Computed values

r²SCAN+SOC predicts that Pd$_3$Cu$_7$ (space group C2/m, #12) has a DOS near E$_F$ (about ±0.2 eV) of 0.300 states/eV per atom.
DFT (r2SCAN) predicts that the (100) surface plane of VPt$_7$ (space group I4/mmm, #139) (t$_{film}$ = 5.8 Å) has a DOS near E$_F$ (about ±0.2 eV) of 1.150 states/eV per atom, a spin polarization near the Fermi level of 21.49 % and a largest atomic spin magnetic moment of 1.916 Bohr magnetons.
DFT (PBEsol) gives a (10$\bar{1}$0) slab of Ba$_5$Ca (film thickness ca. 13 Å, Miller–Bravais indices {11-20} in the underlying hexagonal lattice) (remark: doubtful: the cells may differ in a second way, such as a distortion that only some of them made, so their differences needn't come from the stated change) a DOS near E$_F$ (about ±0.2 eV) of 1.567 states/eV per atom.
MVS gives the (100) surface plane of Au$_3$Ag$_4$Sn$_2$ (space group C2/m, #12) (t$_{film}$ = 8.9 Å) (remark: doubtful) a DOS near E$_F$ (about ±0.2 eV) of 0.314 states/eV per atom.
DFT (r2SCAN) predicts that the (110) surface plane of CrMn$_2$Ni (space group Fm$\bar{3}$m, #225) (t$_{film}$ = 6.0 Å) has a DOS near E$_F$ (about ±0.2 eV) of 0.582 states/eV per atom, a spin polarization near the Fermi level of 23.20 % and a largest atomic spin magnetic moment of 4.093 Bohr magnetons.
DFT (PBEsol) predicts that a (110) slab of YScPd$_2$ (thickness ≈ 7 Å) has a DOS near E$_F$ (about ±0.2 eV) of 0.681 states/eV per atom.
HSE12s gives the (010) surface plane of Ba$_2$Au$_6$AgZn (space group C2/m, #12) (t$_{film}$ = 10.3 Å) a DOS near E$_F$ (about ±0.2 eV) of 0.348 states/eV per atom.
DFT (PBEsol) gives the (100) surface plane of FePt$_3$ (space group I4/mmm, #139) (t$_{film}$ = 5.8 Å) a DOS near E$_F$ (about ±0.2 eV) of 1.255 states/eV per atom, a spin polarization near the Fermi level of -33.37 % and a largest atomic spin magnetic moment of 3.228 Bohr magnetons.
N12 predicts that the (110) surface plane of W$_3$GeSi$_5$ (space group I4mm, #107) (t$_{film}$ = 9.1 Å) has a DOS near E$_F$ (about ±0.2 eV) of 0.498 states/eV per atom.
r²SCAN+SOC gives the (100) surface plane of LaRhPdSi$_2$ (space group I$\bar{4}$m2, #119) (t$_{film}$ = 4.1 Å) a DOS near E$_F$ (about ±0.2 eV) of 0.842 states/eV per atom.
DFT (r2SCAN) gives Ag$_2$In$_2$Sn (space group P4/mbm, #127) (remark: doubtful) a DOS near E$_F$ (about ±0.2 eV) of 0.427 states/eV per atom.
DFT (PBEsol) predicts that MgNiSn$_2$ (space group Cmmm, #65) has a DOS near E$_F$ (about ±0.2 eV) of 0.333 states/eV per atom, an average band velocity magnitude at E$_F$ of 7.156 10⁵ m/s, a polycrystalline shear modulus in the Voigt-Reuss-Hill approximation of 37.16 GPa, an isotropic Young's modulus in the Voigt–Reuss–Hill (VRH) scheme of 94.87 GPa, a Poisson's ratio (Voigt–Reuss–Hill average) of 0.276 and a polycrystalline longitudinal sound velocity of 4.339 km/s.
DFT (PBEsol) gives the (0001) surface plane of MgNi$_3$ (space group P6$_3$/mmc, #194) (t$_{film}$ = 4.1 Å) a DOS near E$_F$ (about ±0.2 eV) of 1.375 states/eV per atom, a spin polarization near the Fermi level of -60.87 %, a largest atomic spin magnetic moment of 0.521 Bohr magnetons, a magnetocrystalline anisotropy energy E$_{MCA}$ (positive favors an easy axis) of -0.042 meV/atom, a magnetocrystalline anisotropy energy per unit film area (positive for an easy axis) of -0.234 mJ/m² and an orbital magnetic moment of the most magnetic element of 0.042 Bohr magnetons.
HISS predicts that the (110) surface plane of Co$_4$ZnGa$_3$ (space group P4/mmm, #123) (t$_{film}$ = 10.0 Å) has a DOS near E$_F$ (about ±0.2 eV) of 0.298 states/eV per atom.
optB88-vdW gives a (100) slab of SrCa$_2$Zn$_2$ (~9 Å thick, indexed on the ordered crystal's axes) a DOS near E$_F$ (about ±0.2 eV) of 0.985 states/eV per atom.
hybrid DFT (HSE06) predicts that the (110) surface plane of WO$_2$ (tungsten dioxide) (space group Fm$\bar{3}$m, #225) (t$_{film}$ = 8.6 Å) has a DOS near E$_F$ (about ±0.2 eV) of 0.422 states/eV per atom.